Computed values

[PBE] rhombohedral SnHfMg2O6 (space group R3, #146) (remark: doubtful): hole mass (harmonic mean over directions) = 2.532 m_e
[LAK] orthorhombic ordered Hf0.25Zr0.75O2 (space group Pmmm, #47), lattice fixed to that of HfTi3O8: hole mass (harmonic mean over directions) = 1.814 m_e
[LDA] monoclinic As2Se3 (space group C2/m, #12), -2% [001] uniaxial strain (remark: doubtful: the k-points may have missed a band edge, or a crossing of bands): hole mass (harmonic mean over directions) = 0.190 m_e
[LDA] rhombohedral Zn3Pb2S4Se (space group R3m, #160) (remark: doubtful: the gap is so narrow that the bands may be inverted): hole mass (harmonic mean over directions) = 0.790 m_e
[LDA] diopside (MgCaSi2O6) (space group C2/c, #15), +2% equibiaxial strain in (001), other strain components zero: hole mass (harmonic mean over directions) = 1.897 m_e, energy relative to the unstrained cell = 6.682 meV/atom, mean in-plane stress, positive in tension = 5.158 GPa
[r2SCAN] orthorhombic Ga4PAs2Sb (space group Pmm2, #25) (remark: doubtful): hole mass (harmonic mean over directions) = 0.126 m_e
[r²SCAN+rVV10] trigonal ordered Ga0.75Al0.25N (space group P3m1, #156), (10-10) plane strained biaxially by +1%: hole mass (harmonic mean over directions) = 0.536 m_e, energy relative to the unstrained cell = 2.843 meV/atom, mean in-plane stress, positive in tension = 4.068 GPa
[r²SCAN+D3(BJ)] orthorhombic Mo3WS6Te2 (space group Imm2, #44), (010) plane strained biaxially by -1.5% (remark: doubtful: two programs disagree under rev-vdW-DF2): hole mass (harmonic mean over directions) = 1.990 m_e